Task: estimate the r2SCAN result for Hf2MoWO10 in Pm (remark: doubtful: the cell and its end members may not have kept one structure).
Answer: HfWO5–HfMoO5 mixing energy (Pmc21 endmembers as reference) 0.866 meV per atom